Computed values

According to r2SCAN meta-GGA, the (101) MoSi2-type Ti₂Zn surface (space group I4/mmm) has a workfunction of 3.4 eV.
According to r2SCANh, A-site-ordered perovskite SrCu₃Sn₄O₁₂ (remark: the magnetic order is undecided) has a maximum local magnetic moment of 0.72 μB, a magnetic polarization J of 0.155 T and a min(E_non-FM) − EFM of 0.0 meV per magnetic atom.